At the ωB97X-D3(BJ) level, gaseous TeS (name: tellurium monosulfide) shows a zero-point energy of 0.033 eV and a harmonic wavenumber of 530 cm-1. At the ωB97X-D3(BJ) level, gaseous GeH2(NH2) (name: amidodihydridogermanium) shows a zero-point energy of 1.090 eV, a lowest harmonic wavenumber of 276 cm-1 and a highest harmonic wavenumber of 3674 cm-1. According to ωB97X-D3(BJ), gaseous ZrF3(NH2)⁺ (doublet, cation of: amidotrifluorozirconium) has a zero-point energy of 0.810 eV, a lowest harmonic wavenumber of 42 cm-1 and a highest harmonic wavenumber of 3508 cm-1. At the ωB97X-D3(BJ) level, gaseous Sn(SiH3)3⁺ (singlet, cation of: tris(silyl)tin) shows a zero-point energy of 2.032 eV. According to ωB97X-D3(BJ), gaseous RhMe(CO)2⁺ (doublet, cation of: dicarbonyl(methyl)rhodium) has a zero-point energy of 1.436 eV. According to ωB97X-D3(BJ), gaseous ZnCl(NSi2H6) (name: chloro(disilylamido)zinc) has a zero-point energy of 1.588 eV. At the ωB97X-D3(BJ) level, gaseous BHI (name: hydridoiodoboron) shows a zero-point energy of 0.254 eV. According to ωB97X-D3(BJ), gaseous AlOCl⁻ (doublet, anion of: chlorooxoaluminium) has a zero-point energy of 0.097 eV.